Computed values

Bi2Sb6Te9S3 in Pm by GGA-PBEsol -> crystallographic density Dx 6.298 g/cm3, mean nearest-neighbour (NN) spacing 2.818 Å, a 12.02 Å, length of lattice vector b 4.189 Å, c lattice constant 13.12 Å, β (conventional cell) 107.2 deg
Al5Ga3P4As4 in Cm, monoclinic by HSE -> crystallographic density Dx 3.588 g/cm3, mean nearest-neighbour (NN) spacing 2.361 Å, a 13.65 Å, length of lattice vector b 7.879 Å, c lattice constant 8.023 Å, β (conventional cell) 124.6 deg
Pt4ZnAu3 in Fmm2 by r²SCAN -> crystallographic density Dx 18.75 g/cm3, mean nearest-neighbour (NN) spacing 2.762 Å, a 5.604 Å, length of lattice vector b 7.948 Å, c lattice constant 11.42 Å, mean separation ⟨d⟩ between zinc and its 12 closest neighbors 2.819 Å
CuAg3Si2Se6 in P1, triclinic by r²SCAN -> crystallographic density Dx 5.426 g/cm3, mean nearest-neighbour (NN) spacing 2.369 Å, a 6.988 Å, length of lattice vector b 7.086 Å, c lattice constant 7.136 Å, mean separation ⟨d⟩ between copper and its 4 closest neighbors 2.418 Å
Nb4Co4SiGe3 in P-43m, cubic by HSE -> crystallographic density Dx 7.997 g/cm3, mean nearest-neighbour (NN) spacing 2.424 Å, a 5.617 Å, mean separation ⟨d⟩ between germanium and its 4 closest neighbors 2.440 Å, mean separation ⟨d⟩ between silicon and its 4 closest neighbors 2.408 Å
Mn3FeSe4F4 in P3m1, trigonal by rev-vdW-DF2 -> crystallographic density Dx 4.959 g/cm3, mean nearest-neighbour (NN) spacing 2.236 Å, a 6.617 Å, c lattice constant 5.410 Å, mean separation ⟨d⟩ between manganese and its 3 closest neighbors 2.131 Å, mean separation ⟨d⟩ between iron and its 3 closest neighbors 2.249 Å
TiV2Ag4 in I4mm, tetragonal by r²SCAN -> crystallographic density Dx 8.252 g/cm3, mean nearest-neighbour (NN) spacing 2.769 Å, mean separation ⟨d⟩ between titanium and its 14 closest neighbors 2.964 Å, mean separation ⟨d⟩ between vanadium and its 14 closest neighbors 2.965 Å
Ba3Pd3Ga2SiGe6 in Fmm2, orthorhombic by r²SCAN -> crystallographic density Dx 6.834 g/cm3, mean nearest-neighbour (NN) spacing 2.714 Å, a 6.431 Å, length of lattice vector b 19.38 Å, c lattice constant 10.41 Å, mean separation ⟨d⟩ between silicon and its 5 closest neighbors 2.608 Å
Ti2V6C4AsP3 in Cm by r²SCAN -> crystallographic density Dx 5.543 g/cm3, mean nearest-neighbour (NN) spacing 2.167 Å, a 22.81 Å, length of lattice vector b 3.103 Å, c lattice constant 5.378 Å, β (conventional cell) 103.6 deg
Ca4Ga8Sn3Ge in I4/mmm, tetragonal by r²SCAN -> crystallographic density Dx 5.436 g/cm3, mean nearest-neighbour (NN) spacing 2.982 Å, a 8.976 Å, c lattice constant 8.697 Å, mean separation ⟨d⟩ between tin and its 12 closest neighbors 3.185 Å, mean separation ⟨d⟩ between germanium and its 12 closest neighbors 3.016 Å
La2Ni2FeRuAl4 in P-4m2, tetragonal by GGA-PBEsol -> crystallographic density Dx 6.235 g/cm3, mean nearest-neighbour (NN) spacing 2.585 Å, mean separation ⟨d⟩ between ruthenium and its 4 closest neighbors 2.452 Å, mean separation ⟨d⟩ between iron and its 4 closest neighbors 2.452 Å
BaSr3Ni2H8 in Amm2, orthorhombic by HSE -> crystallographic density Dx 4.122 g/cm3, mean nearest-neighbour (NN) spacing 2.050 Å, a 5.438 Å, length of lattice vector b 5.436 Å, c lattice constant 14.33 Å, mean separation ⟨d⟩ between strontium and its 8 closest neighbors 2.594 Å